{"compound": "dizirconium silicide", "space_group": "Pnma", "system": "-1.2% biaxial strain in the (001) plane", "method": "PET-MAD-S 1.6 (machine-learned potential)", "energy relative to the unstrained cell [meV/atom]": 3.344, "mean in-plane stress, positive in tension [GPa]": -2.280}
{"compound": "Hf6NiGa2", "space_group": "P-62m", "system": "-1% uniaxial strain along [0001]", "method": "PBEsol", "remark": "doubtful", "energy relative to the unstrained cell [meV/atom]": 0.992}
{"compound": "Ba2IrO4", "space_group": "I4/mmm", "system": "+1.6% biaxial strain in the (100) plane, other dimensions held", "method": "PET-MAD-S 1.6 (machine-learned potential)", "energy relative to the unstrained cell [meV/atom]": 5.712, "mean in-plane stress, positive in tension [GPa]": 3.567}
{"compound": "Sc3Ni2Cu", "space_group": "P-3m1", "system": "-0.8% biaxial strain in the (0001) plane", "method": "PET-OMAD-S (machine-learned potential)", "energy relative to the unstrained cell [meV/atom]": 1.265, "mean in-plane stress, positive in tension [GPa]": -1.628}
{"compound": "Cd2Zn3STe4", "space_group": "R3m", "system": "+4.5% shear strain between [1-100] and [11-20]", "method": "PBEsol", "energy relative to the unstrained cell [meV/atom]": 3.400, "shear stress [GPa]": 0.835}
{"compound": "GeSiCSn", "space_group": "I212121", "system": "+2% uniaxial strain along [010], other dimensions held", "method": "PBEsol", "energy relative to the unstrained cell [meV/atom]": 3.818, "uniaxial stress, positive in tension [GPa]": 3.504}
{"compound": "In7GaP2As6", "space_group": "Pmm2", "system": "-1% biaxial strain in the (001) plane", "method": "GAM", "energy relative to the unstrained cell [meV/atom]": 1.464, "mean in-plane stress, positive in tension [GPa]": -0.781}
{"compound": "In5PAs4", "space_group": "Imm2", "system": "+2.25% biaxial strain in the (100) plane", "method": "GFN1-xTB (tight binding)", "energy relative to the unstrained cell [meV/atom]": 7.116, "mean in-plane stress, positive in tension [GPa]": 1.854}
{"compound": "Pd4Cu3Ge", "space_group": "I4/mmm", "system": "+1.2% biaxial strain in the (001) plane", "method": "MACE-MPA-0 (machine-learned potential)", "energy relative to the unstrained cell [meV/atom]": 0.517, "mean in-plane stress, positive in tension [GPa]": 0.615}
{"compound": "Pb4CdS3Se2", "space_group": "I4/mmm", "system": "-2.4% uniaxial strain along [001]", "method": "r2SCAN", "energy relative to the unstrained cell [meV/atom]": 5.823, "uniaxial stress, positive in tension [GPa]": -3.010}
{"compound": "selenium(IV) oxide", "space_group": "P2_12_12_1", "system": "+1.2% shear strain between [100] and [001]", "method": "r2SCAN+D3(BJ)", "energy relative to the unstrained cell [meV/atom]": 0.128, "shear stress [GPa]": 0.210}
{"compound": "silver thiogallate", "space_group": "P3m1", "system": "+1.5% uniaxial strain along [11-20]", "method": "PET-OMat-S (machine-learned potential)", "energy relative to the unstrained cell [meV/atom]": -1.623, "uniaxial stress, positive in tension [GPa]": -0.418}
{"compound": "Hf2SnSe6", "space_group": "C2/m", "system": "+1.8% shear strain between [010] and [100]", "method": "rev-vdW-DF2", "energy relative to the unstrained cell [meV/atom]": 0.514, "shear stress [GPa]": 0.351}
{"compound": "Cd6S2SeTe3", "space_group": "Cm", "system": "+2% biaxial strain in the (001) plane, other dimensions held", "method": "r2SCAN", "remark": "doubtful", "energy relative to the unstrained cell [meV/atom]": 6.929}
{"compound": "strontium peroxide", "space_group": "C2/c", "system": "+1.5% shear strain between [010] and [001]", "method": "r2SCAN", "energy relative to the unstrained cell [meV/atom]": 0.345, "shear stress [GPa]": 0.477}
{"compound": "MgHg5S2Te4", "space_group": "P3m1", "system": "-1.2% biaxial strain in the (0001) plane", "method": "LDA", "energy relative to the unstrained cell [meV/atom]": 2.330, "mean in-plane stress, positive in tension [GPa]": -0.993}
{"compound": "TaPb2", "space_group": "Fddd", "system": "+3% uniaxial strain along [010]", "method": "PET-OMat-S (machine-learned potential)", "energy relative to the unstrained cell [meV/atom]": 7.323, "uniaxial stress, positive in tension [GPa]": 2.998}
{"compound": "In7NAs6", "space_group": "R3m", "system": "+1.6% biaxial strain in the (0001) plane, other dimensions held", "method": "MACE-MPA-0 (machine-learned potential)", "energy relative to the unstrained cell [meV/atom]": 5.685, "mean in-plane stress, positive in tension [GPa]": 1.990}
{"compound": "Ni2AgCu5", "space_group": "C2/m", "system": "+2% biaxial strain in the (010) plane", "method": "PET-OMat-S (machine-learned potential)", "energy relative to the unstrained cell [meV/atom]": 7.334, "mean in-plane stress, positive in tension [GPa]": 4.700}
{"compound": "Ag2ClI", "space_group": "P3m1", "system": "+0.5% uniaxial strain along [11-20]", "method": "GFN1-xTB (tight binding)", "energy relative to the unstrained cell [meV/atom]": 0.060, "uniaxial stress, positive in tension [GPa]": 0.117}
{"compound": "NbSn2S2Se4", "space_group": "P3m1", "system": "+2.4% biaxial strain in the (0001) plane", "method": "rev-vdW-DF2", "remark": "doubtful", "energy relative to the unstrained cell [meV/atom]": 10.72}
{"compound": "PdNiSn4", "space_group": "P4/mmm", "system": "+1.5% uniaxial strain along [001]", "method": "SevenNet-l3i5 (machine-learned potential)", "energy relative to the unstrained cell [meV/atom]": 0.968, "uniaxial stress, positive in tension [GPa]": 0.930}
{"compound": "bismuth oxyselenide", "space_group": "I4/mmm", "system": "+1.5% uniaxial strain along [100]", "method": "LDA", "energy relative to the unstrained cell [meV/atom]": 1.593, "uniaxial stress, positive in tension [GPa]": 1.890}
{"compound": "Zr3Ru2Pt", "space_group": "P4/mmm", "system": "+3% biaxial strain in the (001) plane", "method": "PET-OMat-S (machine-learned potential)", "energy relative to the unstrained cell [meV/atom]": 15.34, "mean in-plane stress, positive in tension [GPa]": 4.319}